SnGe2N4 (space group Fd-3m), neutral Ge vacancy, 28-atom cell by Hartree-Fock => total spin magnetic moment of the cell 4 μ_B, largest single-site spin moment (m$_{max}$) 0.810 μ_B
Sn$_{3}$Br$_{2}$I$_{4}$ (space group P-3m1), substitutional Se impurity at the Br site, 12.5% Se substitution by rVV10 (remark: doubtful: the moment doesn't fit the electron count, so bands are partly filled on this k-mesh) => total spin magnetic moment of the cell 0.549 μ_B, largest single-site spin moment (m$_{max}$) 0.141 μ_B
beta-MoSi$_{2}$ (space group P6$_{2}$22), substitutional Mn impurity at the Si site, substitution level 1/18 by mBJ (remark: doubtful: the moment doesn't fit the electron count, so bands are partly filled on this k-mesh) => total spin magnetic moment of the cell 3.944 μ_B, largest single-site spin moment (m$_{max}$) 3.108 μ_B
Li$_{4}$TeO$_{5}$ (space group P-1), substitutional N impurity at the O site (site 5 of 5), substitution level 1/20 by GGA-PBEsol => total spin magnetic moment of the cell 1 μ_B, largest single-site spin moment (m$_{max}$) 0.627 μ_B
Zr$_{3}$GeO$_{8}$ (space group I-42m), substitutional Mg impurity at the Zr site (8-fold site), substitution level 1/6 by rMGGAC => total spin magnetic moment of the cell 2 μ_B, largest single-site spin moment (m$_{max}$) 0.195 μ_B
chalcopyrite ZnGeP$_{2}$, substitutional Si impurity at the P site, substitution level 1/16 by r2SCAN+rVV10 (remark: doubtful) => total spin magnetic moment of the cell 0.226 μ_B, largest single-site spin moment (m$_{max}$) 0.056 μ_B
Na$_{2}$SO$_{3}$ (space group P-3), neutral Na monovacancy (site 3 of 3), simulation box of 36 atoms by optB86b-vdW => total spin magnetic moment of the cell 1 μ_B, largest single-site spin moment (m$_{max}$) 0.195 μ_B
B$_{3}$Si (space group Imma), substitutional Tl impurity at the Si site (site 1 of 2), substitution level 1/16 by LDA (remark: doubtful: the moment doesn't fit the electron count, so bands are partly filled on this k-mesh) => total spin magnetic moment of the cell 0.872 μ_B, largest single-site spin moment (m$_{max}$) 0.197 μ_B
chalcopyrite CuBSe$_{2}$, substitutional Mn impurity at the B site, substitution level 1/10 by r2SCAN+rVV10 => total spin magnetic moment of the cell 4.058 μ_B, largest single-site spin moment (m$_{max}$) 4.088 μ_B
SrTa2O6 (space group Pnma), Re substituting for Ta, 1 in 8 by r2SCAN+D3(BJ)-ATM => total spin magnetic moment of the cell 2 μ_B
M'-YTaO$_{4}$ (space group P2/c), substitutional Na impurity at the Ta site, 25% Na substitution by HLE16 => total spin magnetic moment of the cell 4 μ_B, largest single-site spin moment (m$_{max}$) 0.803 μ_B
La$_{5}$Ru$_{3}$Al$_{2}$ (space group I2$_{1}$3), substitutional Mn impurity at the Ru site, substitution level 1/12 by r2SCAN+rVV10 (remark: doubtful: the moment doesn't fit the electron count, so bands are partly filled on this k-mesh) => total spin magnetic moment of the cell 1.217 μ_B, largest single-site spin moment (m$_{max}$) 3.719 μ_B